First-principles data

r2SCAN run on CaIrB2O6 (space group R-3, rhombohedral), absolute temperature 300 K finished: phonon thermal conductivity along the a axis = 15 W/(m·K), κ_ph ∥ b = 15 W/(m·K), phonon thermal conductivity parallel to c = 6.4 W/(m·K)
r2SCAN+rVV10 run on CsP7 (space group Pbcm), at 600 K finished: median group speed of heat-carrying modes in the direction of poorest heat conduction = 1.3 km/s, median lifetime of heat-carrying phonons along the direction of lowest thermal conductivity = 3.2 ps